Simulation summary

ZrPtGa2 (Cmcm) / DFT-r2SCAN / density of states at the Fermi level with spin-orbit coupling 0.32 per eV per atom
Y4Mg3Cu2 (C2/m) / DFT-r2SCAN / width of the hyperbolic frequency range 0.00 eV / interband ε_2 averaged over 800–2500 nm 39
Sr2TeS (R-3m) / r2SCAN+rVV10 / band gap pressure coefficient -63.3 meV/GPa / theoretical band-gap deformation potential dE_g/d ln V 2.79 eV / theoretical hydrostatic deformation potential of the lowest direct gap (dE/d ln V) 2.03 eV / modulus of hydrostatic compression 44.0 GPa
Mg2IrAg (P4/mmm) / DFT-r2SCAN / reflectance at 450 nm 52 % / reflectance at 550 nm 60 % / reflectance at 633 nm 65 % / reflectance at 650 nm 65 %
Au8Ga (I4/mmm) / DFT-r2SCAN / CIELAB lightness L* 85 / redness (a*) 8 / colour coordinate b* 17 / CIELAB chroma C* 19
MgCu4Sn-type YMgNi4 / DFT-r2SCAN (remark: metallic, and in good metals electrons carry most of the heat) / B/G ratio 2.13 / longitudinal sound velocity v_L 5.62 km s⁻¹ / S-wave velocity V_S 3.02 km s⁻¹ / average speed of sound 3.37 km s⁻¹ / Debye temperature T_D 417 K / lower limit of lattice thermal conductivity 1.1 W/m-K
CoMo2Sb2O10 (C2/c) / r2SCAN+U / in-plane electron effective mass 2.3 m0 / electron effective mass for density of states calculations 2.3 m0 / conduction band effective density of states N_c at 300 K 8.8e+19 per cm³ / energy separation to the next conduction band of the same spin 0.17 eV / separation between the spin-up and spin-down conduction band minima 0.18 eV / effective mass of holes 3.2 m0
SrGeWO6 (P312) / DFT-r2SCAN / mean atoms-in-molecules (AIM) charge on Sr 1.72 e / mean atoms-in-molecules (AIM) charge on Ge 2.55 e / mean atoms-in-molecules (AIM) charge on W 3.15 e / mean atoms-in-molecules (AIM) charge on O -1.24 e
sodium orthothioborate (C2/c) / r2SCAN shifted to the HSE06 gap / RI (λ = 589 nm, ⊥ ab plane) 1.84 / refractive index along the b axis at 589 nm 2.04 / RI at 589 nm (along a) 2.06
YMg3Pd2 (Immm) / DFT-r2SCAN / d_NN(Mg–Pd) 2.65 Å / d_NN(Y–Pd) 2.99 Å
BaYF5 (P2_1/m) / r2SCAN shifted to the HSE06 gap / long-wavelength refractive index 1.51 / high-frequency dielectric constant ε_∞ 2.28 / refractive index at a wavelength of 589 nm 1.52 / long-wavelength birefringence 0.020 / birefringence value (Δn) at λ = 589 nm 0.021 / reciprocal dispersive power 94
LiTlZnTe2 (C2/m) / r2SCAN+rVV10 / 6s-projected electron count per Tl site in the occupied bands 1.9 / normalized first moment of the occupied Tl 6s projected density of states about the VBM -4.81 eV / 6p-projected electron count per Tl site in the occupied bands 1.1 / 3d-projected electron count per Zn site in the occupied bands 10 / normalized first moment of the occupied Zn 3d projected density of states about the VBM -6.85 eV / 5s-projected electron count per Te site in the occupied bands 1.8